Simulation summary

- Mo(110) surface under thermal ALD of Mo with MoOCl₄, CH₃CH₂I and H₂ supplied in turn, doses: 10 Pa for 2 s then 100 Pa for 10 s then 100 Pa for 10 s, with 5 s purges: a mean-field microkinetic model on RPBE//rev-vdW-DF2 (worse than guessing on published processes) (remark: this model missed its lab check; saturation is unsure, as dense layers rebuild the surface; no growth of Mo; that may be false, as this functional puts deposition too far uphill) net Mo growth per cycle at 400 °C 0.00 atoms/nm²